Crystal; Symmetry; System; Functional; Remark; E − E(P4̄3m ordering) [meV per atom]
ScB3N4; Amm2; Ima2 order; PBEsol; doubtful: a label or description may not fit the structure that was computed; -188.9